Computed values

Formula & Space group & Theory & Remark & Result \\
\hline
In2AlGaAs2Sb2 & Pm & r2SCAN & doubtful: the gap is so narrow that the bands may be inverted & hole effective mass m$_h$* harmonically averaged over directions 0.071 m₀ \\
Ba4SbICl4 & Cm & HSE06 & doubtful & hole effective mass m$_h$* harmonically averaged over directions 1.629 m₀ \\
Mg$_4$Te$_3$S & Cm & r2SCAN & - & hole effective mass m$_h$* harmonically averaged over directions 0.565 m₀; maximum zone-centre vibrational frequency of the computational cell 309.0 cm^-1; ΔE$_{mix}$ vs. P63mc MgTe and P63mc MgS 41.25 meV atom⁻¹ \\
CsRbTlInO$_4$ & P2/m & LDA & doubtful & hole effective mass m$_h$* harmonically averaged over directions 1.200 m₀ \\
Li$_2$HfI$_6$ & R$\bar{3}$ & r2SCAN+D3(BJ) & - & hole effective mass m$_h$* harmonically averaged over directions 0.709 m₀ \\
Cd$_3$Mg$_2$S$_3$Se$_2$ & R3m & r2SCAN & - & hole effective mass m$_h$* harmonically averaged over directions 0.461 m₀ \\
AgScMnCl$_6$ & P312 & PBEsol & - & hole effective mass m$_h$* harmonically averaged over directions 1.247 m₀; G$_{VRH}$ 11.61 GPa; E$_{VRH}$ 31.63 GPa; single-crystal elastic constant C11 63.94 GPa; single-crystal elastic constant C12 34.89 GPa; single-crystal elastic constant C13 27.01 GPa \\
Li$_3$AgSn$_2$O$_6$ & P2$_1$ & r2SCAN & doubtful & hole effective mass m$_h$* harmonically averaged over directions 4.330 m₀ \\